With DFT (LDA), we obtain for SnSi5C6 (P3m1) (uniaxial strain ε = -1.5% along [11-20]) a lattice constant a of 3.140 Å, a lattice constant c of 15.54 Å, a density of 4.184 g/cm³, a mean distance to the nearest neighbour of 1.887 Å, a shortest distance from Si to its first shell of neighbours of 1.839 Å and a longest distance from Si to its first shell of neighbours of 1.918 Å.